First-principles data

Li2PuAt6 in P-31m | r2SCAN+rVV10 | 6d orbital population per Pu atom (occupied states): 2.3 | Pu 6d-band center vs. VBM (occupied states): -3.20 eV | 5f orbital population per Pu atom (occupied states): 5.1 | Pu 5f-band center vs. VBM (occupied states): -1.27 eV | 6p orbital population per At atom (occupied states): 5.2 | At 6p-band center vs. VBM (occupied states): -1.38 eV
Y4SbAs2P in P2/m | r2SCAN+rVV10 | 4d orbital population per Y atom (occupied states): 1.9 | 5s orbital population per Sb atom (occupied states): 1.5 | antimony 5s band centre (filled states only, Fermi level at zero): -9.08 eV | 5p orbital population per Sb atom (occupied states): 3.8 | antimony 5p band centre (filled states only, Fermi level at zero): -2.13 eV | 4s orbital population per As atom (occupied states): 1.5